Rb2NaFeBr6 (#225), at the lattice parameters of Cs2NaFeBr6 by GGA-PBEsol (remark: doubtful) -> effective mass of electrons 2.22 m_0
Ti3SiB (#63), pressure: 4 GPa by GGA-PBEsol -> average DOS within approximately ±0.2 eV of the Fermi level 0.655 states/eV per atom
MgCu5S5Se (#156), (0001) biaxial strain, ε = +0.75% by GGA-PBEsol -> V/N 18.3 Å3/atom
MgCo2AsP (#42), ordered Fmm2 structure by PET-OMat-S (machine-learned potential) -> formation energy per atom -0.43 eV per atom
W3Pb (#223) by r2SCAN meta-GGA -> V/N 17.3 Å3/atom
Ti2FeN (#194) by GGA-PBEsol -> bulk modulus B 187 GPa
FeRh2Te4 (P-1) by GGA-PBEsol -> magnetic moment per atom 0.00 μB per atom
BaSrAg2Au2Sn2Se8 (#3), (001) in-plane biaxial strain of +2%, no out-of-plane cell relaxation by HSE06 hybrid DFT -> calculated smallest direct gap 1.267 eV, strain energy 5.165 meV per atom, mean in-plane stress σ∥ (positive = tensile) 1.342 GPa